r2SCAN+DMFT at 600 K with J = 1.2 eV and a fixed double counting predicts that CaCu5-type YCo$_{5}$ (j: 1.2, double counting: fixed, kelvin: 600) has a DMFT magnetic-ion character of the band-edge states (lesser of the two edge values, 0 if there is no gap or a broad band defines it) of 0.00 %. r2SCAN+DMFT at 600 K with a fixed double counting predicts that Fe$_{5}$Ga$_{2}$Si [I4/mmm, No. 139] (double counting: fixed, kelvin: 600) has a DMFT magnetic-ion character of the band-edge states (lesser of the two edge values, 0 if there is no gap or a broad band defines it) of 0.00 %. PBEsol+DMFT at 600 K gives Al$_{2}$VO$_{5}$ [Cmcm, No. 63] (double counting: following, bands: pbesol, kelvin: 600) a DMFT magnetic-ion character of the band-edge states (lesser of the two edge values, 0 if there is no gap or a broad band defines it) of 82 %. r2SCAN+DMFT at 600 K with a fixed double counting gives B2 FeCo [Pm-3m, No. 221] (double counting: fixed, kelvin: 600) a DMFT magnetic-ion character of the band-edge states (lesser of the two edge values, 0 if there is no gap or a broad band defines it) of 0.00 %. r2SCAN+DMFT at 600 K with a fixed double counting gives Sc4Co3Ru [P4/mmm] (double counting: fixed, kelvin: 600) a DMFT magnetic-ion character of the band-edge states (lesser of the two edge values, 0 if there is no gap or a broad band defines it) of 0.00 %. r2SCAN+DMFT at 600 K with a fixed double counting predicts that MnNi$_{15}$Zn$_{4}$ [P4/mmm, No. 123] (double counting: fixed, kelvin: 600) has a DMFT magnetic-ion character of the band-edge states (lesser of the two edge values, 0 if there is no gap or a broad band defines it) of 0.00 %. r2SCAN+DMFT at 600 K predicts that BiRu2O6 [P-31m] (double counting: following, kelvin: 600) has a DMFT magnetic-ion character of the band-edge states (lesser of the two edge values, 0 if there is no gap or a broad band defines it) of 0.00 %. r2SCAN+DMFT at 600 K with a fixed double counting gives TaFeAs [Pnma, No. 62] (double counting: fixed, kelvin: 600) a DMFT magnetic-ion character of the band-edge states (lesser of the two edge values, 0 if there is no gap or a broad band defines it) of 0.00 %. r2SCAN+DMFT at 600 K predicts that NiO (nickel oxide) [Fm-3m, No. 225] (double counting: following, kelvin: 600) has a DMFT magnetic-ion character of the band-edge states (lesser of the two edge values, 0 if there is no gap or a broad band defines it) of 0.00 %.